Calculated properties

[DFT-r2SCAN] Nb2Ni3S8 (Pbam): strongest infrared line = 337 cm-1, strongest infrared line's intensity = 535 km/mol, total infrared intensity = 1557 km/mol, highest polar longitudinal frequency = 425 cm-1
[DFT-r2SCAN] PbZrO3 (Pbam): strongest infrared line = 197 cm-1, strongest infrared line's intensity = 835 km/mol, total infrared intensity = 7082 km/mol, highest polar longitudinal frequency = 753 cm-1